Mg5Bi [R32], (10-10) surface, 4.8 Å film by r²SCAN (remark: doubtful) -> electronic density of states near the Fermi level (within about 0.2 eV) 0.347 states/eV per atom